First-principles data

GaN (gallium(III) nitride), P atom occupying a N lattice site neighboring an As atom occupying a N lattice site, charge-state-specific ground-state geometry / DD-r2SCAN (remark: not checked against measurements) / (0/1+) donor level above the valence band 1.34 eV / shift per unit pressure of the (+1/0) defect level measured from the valence band edge, E_T − E_V 7 meV/GPa / pressure derivative of the (+1/0) level depth below the conduction-band minimum 31 meV/GPa
HfZrO4 (HZO) (space group P21), Sr atom occupying a Zr lattice site, ordered phase of the alloy / r2SCAN with HSE06 band edges + a polaron self-interaction correction (remark: a charge may not be stable; the host's gap may be too narrow; the carriers probably lie mostly on the host's atoms) / (2-/1-) double acceptor level above the valence band 1.23 eV / (2-/1-) double acceptor level below the conduction band 4.48 eV
an adatom of H on free-standing monolayer WSe2 (2H) under 2% biaxial compression / hybrid DFT (HSE06) (remark: the same atoms are lower as another defect; such values missed their lab check) / (0/1+) donor level above the valence band 0.84 eV / (0/1+) donor level below the conduction band 1.31 eV / vacuum-referenced (+1/0) charge transition level -4.56 eV / (1-/0) acceptor level above the valence band 1.68 eV / (1-/0) acceptor level below the conduction band 0.47 eV / vacuum-referenced (0/-1) charge transition level -3.73 eV
stibnite (antimony sulfide), Ta atom occupying a Sb lattice site, 4c site, 5-fold coordinated by sulfur, average site–S distance 2.70 Å / hybrid DFT (HSE06) (remark: a lower state may be missing; spin-orbit coupling matters here, and is left out; less sure for a partly filled d or f shell) / (1+/2+) double donor level above the valence band 1.33 eV / (1+/2+) double donor level below the conduction band 0.50 eV / (1-/1+) transition level above the valence band 1.49 eV / (1-/1+) transition level below the conduction band 0.34 eV
Zn2SnO4 (space group P4122), Na on Sn's site / hybrid DFT (HSE06) (remark: the host's gap may be too narrow) / (1-/0) acceptor level above the valence band 1.78 eV / (1-/0) acceptor level below the conduction band 1.53 eV / (3-/1-) transition level above the valence band 2.10 eV / (3-/1-) transition level below the conduction band 1.21 eV
monoclinic zirconium dioxide, Ti atom occupying a Zr lattice site neighboring a N atom occupying an O lattice site, charge-state-specific ground-state geometry / hybrid DFT (HSE06) (remark: its two charges lie on unlike sites or axes; not checked against measurements) / (1-/2+) transition level above the valence band 2.03 eV / shift per unit pressure of the (+2/-1) defect level measured from the valence band edge, E_T − E_V -2 meV/GPa / pressure derivative of the (+2/-1) level depth below the conduction-band minimum -1 meV/GPa
beta-silicon carbide, Ag atom occupying a Si lattice site, M_tot = 2 μ_B at q = +1, M_tot = 3 μ_B at q = 0 / hybrid DFT (HSE06) / (0/1+) donor level above the valence band 0.39 eV / (0/1+) donor level below the conduction band 1.84 eV
cassiterite (stannic oxide), Mo atom occupying a Sn lattice site, M_tot = 0 μ_B at q = +2, M_tot = 1 μ_B at q = +1 / DD-r2SCAN / (1+/2+) double donor level above the valence band 1.58 eV / (1+/2+) double donor level below the conduction band 2.41 eV
CdTe (cadmium telluride), Al atom occupying a Cd lattice site / DD-RSH-CAM + a hydrogenic model with r2SCAN's band mass (remark: spin-orbit coupling matters here, and is left out; this method missed its lab check) / (0/1+) donor level above the valence band 1.95 eV / (0/1+) donor level below the conduction band 0.01 eV; vs lab value: CdTe (F-43m): defect level below the conduction band = 0.014 eV (for Al, donor on Cd site)
interstitially incorporated Mo in amorphous GeSe, mean of per-cell minimum-energy sites / DD-PBE0 on r2SCAN geometries (remark: not checked against measurements; a learned potential made the glass; charge or spin leaves the guest in some cells) / (3+/4+) transition level above the valence band 0.00 eV
MgZnO2 (space group Pmc21), Cu atom occupying a Mg lattice site, ordered phase of the alloy / r2SCAN with HSE06 band edges (remark: less sure for a partly filled d or f shell; the host's gap may be too narrow; this method missed its lab check) / (0/1+) donor level above the valence band 1.29 eV / (0/1+) donor level below the conduction band 2.57 eV / (1-/0) acceptor level above the valence band 3.29 eV / (1-/0) acceptor level below the conduction band 0.58 eV
Si2CN4 (silicon carbodiimide nitride) (space group Aea2), Ti atom occupying a C lattice site / DD-RSH-CAM (remark: less sure for a partly filled d or f shell; this method missed its lab check) / (0/1+) donor level above the valence band 2.52 eV / (0/1+) donor level below the conduction band 4.94 eV
Ga3AlP4 (space group P-43m), As interstitial, ordered phase of the alloy / DD-RSH-CAM (remark: a lower state may be missing; the guest may have taken a host atom's site; this method missed its lab check) / (1-/1+) transition level above the valence band 1.43 eV / (1-/1+) transition level below the conduction band 0.95 eV
interstitially incorporated In in amorphous La2O3, mean of per-cell minimum-energy sites / PBEsol on r2SCAN geometries (remark: not checked against measurements; a learned potential made the glass; this method may prefer other sites) / (1+/3+) transition level above the valence band 1.28 eV
wurtzite cadmium sulphide (space group P63mc), Te atom occupying a S lattice site / DD-RSH-CAM / (0/2+) transition level above the valence band 0.33 eV / (0/2+) transition level below the conduction band 2.48 eV
Sb on B's site beside an adatom of H in free-standing monolayer h-BN / hybrid DFT (HSE06) (remark: such values missed their lab check) / (0/1+) donor level above the valence band 1.60 eV / vacuum-referenced (+1/0) charge transition level -4.97 eV / (1-/0) acceptor level above the valence band 4.45 eV / vacuum-referenced (0/-1) charge transition level -2.12 eV